Computed values

orthorhombic ordered Ta₅Ge₂.₅Si₀.₅ in F222
functional: r2SCAN
N(E) within ~0.4 eV of E_F: 0.354 states/eV per atom

trigonal In1 La1 Ru1 in P31m, neutral Ru vacancy (V_Ru) (next to 3 In and 6 La), supercell of 27 atoms
functional: HSE12s
N(E) within ~0.4 eV of E_F: 0.637 states/eV per atom

cubic Ir7 Nb1 in Fm-3m, neutral Ir vacancy (V_Ir) (next to 12 Ir), supercell of 32 atoms
functional: r2SCAN
N(E) within ~0.4 eV of E_F: 0.722 states/eV per atom

trigonal Ba3 O9 Pb2 Sc1 in P-3m1, neutral Ba vacancy (V_Ba) (site 2 of 2), supercell of 30 atoms
functional: r2SCAN
N(E) within ~0.4 eV of E_F: 0.852 states/eV per atom

hexagonal Ag3 Sn1 in P6₃/mmc, neutral N at an interstitial site (Nᵢ), supercell of 24 atoms
functional: LDA
N(E) within ~0.4 eV of E_F: 0.287 states/eV per atom

rhombohedral Ca3 La1 Ni8 in R3m, neutral Ca vacancy (V_Ca) (next to 1 Ca, 3 La and 12 Ni), supercell of 36 atoms
functional: HSEsol
N(E) within ~0.4 eV of E_F: 0.437 states/eV per atom

trigonal Al3 Rh1 Ru2 in P-3m1, neutral Rh vacancy (V_Rh), supercell of 36 atoms
functional: HSE06
N(E) within ~0.4 eV of E_F: 0.281 states/eV per atom

tetragonal Ir2 Rh1 in I4₁/amd
functional: TASK
N(E) within ~0.4 eV of E_F: 1.006 states/eV per atom

hexagonal In1 Sb2 Ti6 in P-62m
functional: optB88-vdW
N(E) within ~0.4 eV of E_F: 0.838 states/eV per atom

trigonal Mo2 Nb2 S7 Se1 in P3m1
functional: r2SCAN+D3(BJ)
N(E) within ~0.4 eV of E_F: 0.353 states/eV per atom

WTi2IrO8 in Cmm2, neutral Ti vacancy (site 2 of 2), 24-atom cell
functional: TPSS
N(E) within ~0.4 eV of E_F: 0.368 states/eV per atom

tetragonal Ge1 Rh2 Si1 Sr1 in I4mm
functional: HSE06
N(E) within ~0.4 eV of E_F: 0.244 states/eV per atom